DFT results

Q: What does r2SCAN+rVV10 give for the reaction O-H* + BCl3 → O-BCl2* + HCl on methyl-terminated amorphous SiO2 with residual OH (2.8 Si-CH3 and 1.4 OH per nm²), a model of SiOCH (slab cell with a surface area of 1.45 nm²) (remark: one patch of a glass that a learned potential made; the slab may have a lower form)?
A: The H-Cl distance at the transition state (a bond that the reaction forms) is 1.55 Å, the B-O distance at the transition state (a bond that the reaction forms) is 1.47 Å, the O-H distance at the transition state (a bond that the reaction breaks) is 1.22 Å, the B-Cl distance at the transition state (a bond that the reaction breaks) is 2.22 Å, the lower bound on the transition state's imaginary frequency is 964 cm-1 and the zero-point correction to the transition-state energy (relative to the separated reactants) is -0.10 eV.

Task: estimate the r2SCAN+rVV10 result for the reaction O-H* + HfCl4 → O-HfCl3* + HCl (first ligand exchange) on Ge(100)-(2×1), with one OH and one H on each dimer, and every OH on the same side of the row (1.28 nm² cell).
Answer: H-Cl distance at the transition state (a bond that the reaction forms) 1.32 Å, Hf-O distance at the transition state (a bond that the reaction forms) 1.98 Å, O-H distance at the transition state (a bond that the reaction breaks) 1.78 Å, Hf-Cl distance at the transition state (a bond that the reaction breaks) 2.84 Å and lower bound on the transition state's imaginary frequency 124 cm-1

Q: What does r2SCAN+rVV10 give for the reaction H(g) + Cl* → HCl(g) (abstraction by a radical) at a surface Si atom on Cl-terminated Si(001)-(2×1) under +3.0% biaxial strain (lateral cell area of 2.51 nm²)?
A: The H-Cl distance at the transition state (a bond that the reaction forms) is 1.69 Å, the Si-Cl distance at the transition state (a bond that the reaction breaks) is 2.21 Å and the lower bound on the transition state's imaginary frequency is 698 cm-1.

Q: What does r2SCAN+rVV10 give for the reaction S-H* + MoO2Cl2 → S-MoO2Cl* + HCl (first ligand exchange) on zinc-blende ZnS(110), with one H2S for each top Zn, a third of them split into SH and H (lateral cell area of 1.22 nm²) (remark: the reference surface relaxed to a lower form)?
A: The H-Cl distance at the transition state (a bond that the reaction forms) is 1.58 Å, the Mo-S distance at the transition state (a bond that the reaction forms) is 2.38 Å, the S-H distance at the transition state (a bond that the reaction breaks) is 1.59 Å, the Mo-Cl distance at the transition state (a bond that the reaction breaks) is 2.79 Å and the lower bound on the transition state's imaginary frequency is 433 cm-1.

Task: estimate the r2SCAN+rVV10 result for the reaction O-H* + MoO2Cl2 → O-MoO2Cl* + HCl (first ligand exchange) on hydroxylated rutile SnO2(110) (4.7 terminal OH nm⁻², 4.7 bridging OH nm⁻²) (lateral cell area of 1.29 nm²) (remark: sensitive to the slab's thickness).
Answer: H-Cl distance at the transition state (a bond that the reaction forms) 1.32 Å, Mo-O distance at the transition state (a bond that the reaction forms) 1.97 Å, O-H distance at the transition state (a bond that the reaction breaks) 1.70 Å, Mo-Cl distance at the transition state (a bond that the reaction breaks) 3.08 Å and lower bound on the transition state's imaginary frequency 799 cm-1